First-principles data

According to r²SCAN, the (100) face of BaSrScWO₅N [Imm2] has a surface energy of 1.37 J/m2.
According to r²SCAN, Mg₂Sn₇Te₁₀ [P-3m1] has a formation energy of -0.40 eV/atom.
According to r²SCAN, interstitial H in Ni16GaSi31 [I-43m] has a binding energy of one added H atom of -1.76 eV, a volume that one added H atom takes up of 5.0 Å³ and a change of the cell's net moment with one H atom added of 0.00 μB.
According to r²SCAN, the (10-11) surface of LaY2B6 [R-3m] has a surface energy of 1.36 J/m2.
At the HSE level, Zn5Re2N8 [I-4m2] shows a formation energy of 0.03 eV/atom.
According to r²SCAN+U+rVV10, CuGeSiO5 [Pnnm] has a largest atomic moment of 0.74 μB, a magnetisation of 0.00 T and a lead of parallel spins over the best other order of -14 meV per magnetic atom.
At the r²SCAN+rVV10 level, Na₂PdC₂ [P-3m1] shows a density of 3.33 g/cm³, an energy above competing phases of 43 meV/atom and a cohesive energy of 4.42 eV/atom.
According to r²SCAN, ordered Mg₁.₅Zn₇.₅GeF₂₀ [P1] has a bulk modulus of 95 GPa.
According to r²SCAN+rVV10, Rh2IrS4 [C2/m] has a bulk modulus of 175 GPa.
According to r²SCAN, Ca2AuGe3 [Fmmm] has a volume of 22.6 Å³/atom.
At the r²SCAN level, ScTi2N3 [I4/mmm] shows a density of 5.03 g/cm³, an energy above competing phases of 26 meV/atom, a cohesive energy of 6.63 eV/atom and a states at Fermi level of 0.35 per eV per atom.
At the r²SCAN+rVV10 level, Bi₁₂BO₂₀ [I23] shows a density of 9.54 g/cm³, an energy above competing phases of 36 meV/atom, a cohesive energy of 4.25 eV/atom and a states at Fermi level of 0.29 per eV per atom.
At the r²SCAN level, Ag₂Co₂O₇ [Fd-3m] shows a volume of 10.1 Å³/atom.
According to r²SCAN, the (001) surface of Ta2NbHg [P4/nmm] has a work function of 4.44 eV.
At the HSE level, LiHg2Cd8MoS12 [P1] shows a calculated band gap of 0.79 eV.
In experiments on YF3 (Pnma), the density is 5.069 g/cm³ and the cohesive energy is 6.14 eV per atom (heats of formation). According to r²SCAN, β-YF₃ has a density of 5.06 g/cm³, an energy above competing phases of -1051 meV/atom and a cohesive energy of 6.18 eV/atom.
According to HSE, Ba₇CuFe₈As₁₆O₄₄ [Pm] (remark: the magnetic order is undecided) has a largest atomic moment of 3.77 μB, a magnetisation of 0.01 T and a lead of parallel spins over the best other order of -150 meV per magnetic atom.
At the r²SCAN level, TiPd₁₂ [Im-3] shows a volume of 15.4 Å³/atom.
According to r²SCAN, Pb2Cu2S2F3 [P4/nmm] has a formation energy of -1.39 eV/atom.
At the HSE level, Mg₃TeO₆ [C2/c] shows a calculated least direct gap of 4.85 eV.
According to r²SCAN+rVV10, Cs3Sr2F7 [I4/mmm] has a shear modulus of 17 GPa and a Young's modulus of 45 GPa.
At the r²SCAN level, the (101) surface of CsTlTe [Pnma] shows an ionization energy of 3.27 eV.
At the PBEsol, at the ground state's structure level, CaLuScO₄ [Pnma] shows an estimated depth of Ce³⁺'s 5d level below the conduction band of 0.58 eV.
According to r²SCAN, TaIrSn [P4₂/mmc] has an electronic permittivity by r2SCAN of 17.03.
According to r²SCAN+rVV10, SnSe₂ [C2/m] has a shear modulus of 19 GPa and a Young's modulus of 50 GPa.
At the r²SCAN level, NaSn₂F₉ [P-3c1] shows an electronic permittivity by r2SCAN of 2.05.
According to r²SCAN, the (100) face of Mn₂Co₃Al [Cmmm] has a work function of 4.49 eV.
At the HSE level, CoAsTe [P2₁3] shows a calculated least direct gap of 1.16 eV.
According to HSE, Ag₂BeSnSe₄ [I-4] has a calculated least direct gap of 1.43 eV.
According to r²SCAN+rVV10, a neutral Te vacancy in NaSr4GaAs2Te3 [C2/c] has a change of the net moment by a vacancy of 0.00 μB.
At the r²SCAN+rVV10 level, the (112) face of RhCuAl₂ [Cmme] shows a surface energy of 2.17 J/m2.
According to the study of a defect (r²SCAN, along one configuration coordinate), the point defect Li_Zn in Zn₂SnS₄ [I-4] has a room-temperature width of the acceptor's emission band of 0.42 eV and a defect's Huang-Rhys factor of 23.3.